Q: What does HSEsol give for InSeBr in P3m1?
A: The calculated energy gap is 2.49 eV.

Q: What does r²SCAN give for monoclinic Y3Ga2PbGe in Cm?
A: The calculated energy gap is 0.00 eV.

Q: What does HSE give for rhombohedral ordered In0.8Al0.2P0.8As0.2 in R3m (biaxial ε_∥ = +1%, (11-20) plane)?
A: The calculated energy gap is 1.18 eV.

Task: estimate the HSE result for LiNaBi2Ti4O12 in Amm2.
Answer: calculated energy gap 3.90 eV

Task: estimate the PBEsol0 result for Zr2Sn2PtSe10 in P3m1 (remark: doubtful: the step to a band edge, which was taken from another method's bands, may not hold here).
Answer: calculated energy gap 1.15 eV

Q: What does r²SCAN+rVV10 give for rhombohedral YOBr (yttrium oxybromide) in R-3m?
A: The calculated energy gap is 4.06 eV.

Task: estimate the rMS-RPBEl result for tetragonal BaMnNiP2 in I-4m2 (shear strain of +1.5% between the [001] and [100] directions).
Answer: calculated energy gap 0.00 eV

Q: What does HSE03+SOC give for monoclinic Hf3TaSiGe in C2?
A: The calculated energy gap is 0.00 eV.

Q: What does HSE give for GdNdO2 in R-3m?
A: The calculated energy gap is 0.00 eV.

Task: estimate the r²SCAN+D3(BJ) result for orthorhombic Ca2Pd2Zn in Immm.
Answer: calculated energy gap 0.00 eV

Task: estimate the HSE06+D3 result for cubic Kr (krypton) in Im-3m.
Answer: calculated energy gap 8.64 eV
Measurements on Kr (solid, Fm-3m) find a band gap of 11.7 eV (from Wannier series limit, n=2 and 3 lines, optical exciton series).

Task: estimate the vdW-DF2 result for HfSSe in C2/m (at 6 GPa).
Answer: calculated energy gap 0.20 eV